Compound	System	Method	Remark	Quadrupole coupling C_Q of ¹⁷O [MHz]
amorphous InGaZnO4 quenched at 270 K/ps	O atom (bonded to 2 In, 1 Ga and 1 Zn; to 1 In, 1 Ga and 1 Zn without the defect; 3.80 Å from the defect) at interstitial H (charge -1; as H on metal; nearest metals Zn at 1.6 Å, Zn at 1.8 Å, In at 2.7 Å, Zn at 3.2 Å and Zn at 3.6 Å)	HSE06 on r2SCAN geometries	such values missed their lab check; a learned potential made the glass; the structure isn't a minimum in HSE06; usually not the lowest form at this charge	3.38